DFT results

Q: What does r2SCAN+rVV10 give for one CO molecule in normal-density amorphous SiO2 generated by bond switching (one amorphous cell, at its Si7O7 ring bottleneck, nearest atom 2.36 Å from the center in the gas-free matrix, minimum penetrant–matrix distance C–O 2.57 Å) (remark: not checked against measurements; the glass is a bond-switching model)?
A: The permeation energy barrier ΔE_perm (top of the easiest pathway through the glass, with the free gas as zero) is 0.41 eV, the diffusion barrier (highest point on the lowest-barrier path through the glass, relative to the lowest-energy site) is 0.72 eV and the ZPE correction to the permeation barrier is 0.05 eV.